DD-r²SCAN run on monoclinic HfO2 in P21/c, Si on Hf's site next to Si on Hf's site, net spin 0 μB at charge 0 and 1 μB at charge -1 (remark: one charge is never the lowest (negative U); such values missed their lab check) finished: E_rel (q = 0, from the q = -1 geometry) = 2.56 eV
r2SCAN run on zinc-blende Si0.5Ge0.5 in F-43m, No. 216, complex of Si-site P and a Si-site vacancy, chemically ordered alloy, total spin moment of 0 μ_B in the +1 charge state and 1 μ_B in the 0 charge state (remark: the same atoms are lower as another defect; the spin is unsure; such values missed their lab check) finished: E_rel (q = +1, from the q = 0 geometry) = 0.05 eV, S_HR in charge state +1, from the geometry of charge state 0 = 5.0, effective phonon energy ħΩ in charge state +1, along the +1/0 configuration coordinate = 11 meV, E_rel (q = 0, from the q = +1 geometry) = 0.06 eV, S_HR in charge state 0, from the geometry of charge state +1 = 5.8, effective phonon energy ħΩ in charge state 0, along the +1/0 configuration coordinate = 10 meV
HSE06 run on zinc-blende GaP in F-43m, No. 216, P-site Ge, spin magnetic moments of 1 and 0 μB in charge states 0 and -1, respectively (remark: from an extrapolated curve; such values missed their lab check) finished: E_rel (q = 0, from the q = -1 geometry) = 0.15 eV, S_HR in charge state 0, from the geometry of charge state -1 = 7.3
HSE06 run on rock-salt MgO, Mg-site vanadium, spin magnetic moments of 2 and 3 μB in charge states +1 and 0, respectively (remark: such values missed their lab check) finished: E_rel (q = +1, from the q = 0 geometry) = 1.27 eV, S_HR in charge state +1, from the geometry of charge state 0 = 15, effective phonon energy ħΩ in charge state +1, along the +1/0 configuration coordinate = 79 meV, E_rel (q = 0, from the q = +1 geometry) = 1.29 eV, S_HR in charge state 0, from the geometry of charge state +1 = 16, effective phonon energy ħΩ in charge state 0, along the +1/0 configuration coordinate = 78 meV